compound, symmetry, case, functional, result
CrWN₂, "P6₃/mmc, No. 194", -, MACE-MPA-0 (machine-learned potential), formation energy -0.38 eV/atom
ordered Cd₀.₅Hg₀.₅S, "P4̄m2, No. 115", +6.75% shear strain between [110] and [001], Stillinger-Weber (force field), lowest optical phonon at the zone centre (negative if imaginary) 101.6 cm⁻¹
zinc-blende BP, F-43m, +2.4% biaxial strain in the (110) plane, GFN1-xTB (tight binding), "energy relative to the unstrained cell 16.45 meV/atom; mean in-plane stress, positive in tension 8.823 GPa"
RbCuScN₂, "P4̄m2, No. 115", -, PET-OMat-S (machine-learned potential), lowest optical phonon at the zone centre (negative if imaginary) 47.73 cm⁻¹